Calculated properties

the reaction Ru(Me-amd)2(CO)2* → Ru(CH3NC(CH3)NCH2)(Me-amd)(CO)2* + H* on Ru(10-15) precovered with 10.6 B per nm² (1.69 nm² cell, Me-amd: N,N'-dimethylacetamidinate) was studied in rev-vdW-DF2 (remark: the barrier may be far too high, as the path may not begin at the reactant's lowest pose; the surface itself rearranges; the search may have missed a lower arrangement of the layer), where its C-H distance in the transition state (breaking bond) equals 1.71 Å, its magnitude of the transition state's imaginary frequency (rigid slab) equals 247 cm-1, its net Bader charge on the adsorbate in the transition state equals -0.27 e and its zero-point correction to the forward barrier equals -0.14 eV. the reaction CH3CNCH2* → CH3CNCH* + H* on Co/Si-terminated CoSi2(110) was studied in rev-vdW-DF2, where its C-H distance in the transition state (breaking bond) equals 1.71 Å, its magnitude of the transition state's imaginary frequency (rigid slab) equals 724 cm-1, its net Bader charge on the adsorbate in the transition state equals -1.88 e and its zero-point correction to the forward barrier equals -0.16 eV.